- cubic NaAg3TiTe4 [P-43m], Mn on the Ag site, site fraction 1/12: MS1 (remark: doubtful: it includes the strain energy of another functional's geometry) substitution energy 0.14 eV
- monoclinic Be2Zn4SeTe5 [Cm], Al on the Zn site (site 4 of 4), site fraction 1/12: MACE-MPA-0 (machine-learned potential) substitution energy 0.03 eV
- monoclinic Ag2SiTe3 [Cm], Pb on the Ag site, site fraction 1/12: r2SCAN+rVV10+SOC (remark: doubtful: it includes the strain energy of another functional's geometry) substitution energy 0.59 eV
- monoclinic In2Si2O7 [C2/m], Pb on the In site, site fraction 1/6: HSE06 substitution energy 2.71 eV
- monoclinic VIr4Ga3 [C2/m], Hg on the Ga site (next to 8 Ir and 4 V), site fraction 1/12: r2SCAN (remark: doubtful) substitution energy 2.33 eV
- orthorhombic ScZr2PdCu2Al3 [Amm2], In on the Pd site, site fraction 1/4: r2SCAN substitution energy 2.32 eV
- monoclinic ZnCN2 [C2], Ga on the C site, site fraction 1/8: HSE06 substitution energy 4.00 eV
- orthorhombic La4P3F [Cmmm], S on the P site (site 2 of 2), site fraction 1/12: HSE06 (remark: doubtful: the cells may differ in a second way, such as a distortion that only some of them made, so their differences needn't come from the stated change) substitution energy -1.28 eV
- Co2Al5 [P63/mmc], Ga substituting for Al (next to 10 Al and 3 Co), 1 in 20: SOGGA substitution energy 0.14 eV
- monoclinic MgCd2Se3 [Cm], P on the Se site (site 2 of 6), site fraction 1/12: HSE06 (remark: doubtful: it includes the strain energy of another functional's geometry) substitution energy 2.84 eV
- trigonal Nb2MoCN2 [P3m1], Sb on the Nb site (next to 3 C and 3 N), site fraction 1/8: SevenNet-l3i5 (machine-learned potential) substitution energy 3.54 eV
- triclinic Ti3Al7 [P-1], Ga on the Al site (site 3 of 4), site fraction 1/21: PBEsol substitution energy -0.10 eV
- cubic Cu3AsS4 [P-43m], vanadium on the As site, site fraction 1/4: TM (remark: doubtful: it includes the strain energy of another functional's geometry) substitution energy -2.22 eV
- GeS2 [I-42d], Ru substituting for Ge, 1 in 10: r2SCAN substitution energy 1.45 eV
- Pd5SnSe2, Mn on the Pd site (10-fold site) in a sheet, site fraction 1/20: PBEsol (remark: doubtful) substitution energy 0.22 eV
- triclinic Sn2GeSi2 [P1], Sb on the Sn site (site 2 of 4), site fraction 1/12: PBEsol (remark: doubtful) substitution energy 0.51 eV
- cubic WAl12 [Im-3], Sr on the W site, site fraction 1/4: MACE-MPA-0 (machine-learned potential) substitution energy 3.87 eV
- MgGeAs2 [I-42d], Cu substituting for Mg, 1 in 8: PBEsol substitution energy 1.58 eV
- triclinic Au13Cu2 [P-1], In on the Au site (site 6 of 7), site fraction 1/26: PBEsol substitution energy -0.53 eV
- tetragonal AgCuHgSiSe4 [I-4], Cd on the Hg site, site fraction 1/4: HSE06 (remark: doubtful: it includes the strain energy of another functional's geometry) substitution energy -0.88 eV
- orthorhombic Ba2ZnBi2 [Cmc21], Te on the Bi site (8-fold site), site fraction 1/12: HSE06 (remark: doubtful) substitution energy -1.27 eV
- rhombohedral Ba2BiTaO6 [R-3], Ir on the Bi site, site fraction 1/4: r2SCAN substitution energy 2.06 eV
- tetragonal PtPdCu6 [P4/mmm], Zn on the Pd site, site fraction 1/4: LDA (remark: doubtful: it includes the strain energy of another functional's geometry) substitution energy -0.29 eV
- rhombohedral Y2PtAl6Ge4 [R-3m], As on the Ge site (7-fold site), site fraction 1/16: BEEF-vdW (remark: doubtful: it includes the strain energy of another functional's geometry) substitution energy -0.25 eV
- orthorhombic In4P3As [I212121], S on the As site, site fraction 1/4: r2SCAN substitution energy 0.20 eV
- trigonal InGeGaTe3 [P3m1], Zn on the Ga site, site fraction 1/4: PET-OMAD-S (machine-learned potential) substitution energy 0.07 eV
- trigonal WSi4C5 [P3m1], B on the Si site (site 2 of 4), site fraction 1/16: r2SCAN substitution energy 1.96 eV
- triclinic Hf2S2SeTe [P1], P on the S site (site 2 of 4), site fraction 1/8: LDA (remark: doubtful: it includes the strain energy of another functional's geometry) substitution energy 2.26 eV
- monoclinic Rb2Na2ThO4 [C2/m], Ba on the Na site, site fraction 1/6: r2SCAN+rVV10 substitution energy -0.40 eV
- La4AlSn3 [Pmm2], Cd substituting for Al, 1 in 4: HSE06 (remark: doubtful: it includes the strain energy of another functional's geometry) substitution energy 0.37 eV
- Au2PdSn [I-4m2], Ag substituting for Pd, 1 in 8: PET-OMAD-S (machine-learned potential) substitution energy 0.58 eV
- trigonal HfSn3S3Se5 [P3m1], Cl on the S site (site 3 of 3), site fraction 1/9: r2SCAN+D3(BJ) (remark: doubtful: it includes the strain energy of another functional's geometry) substitution energy -0.16 eV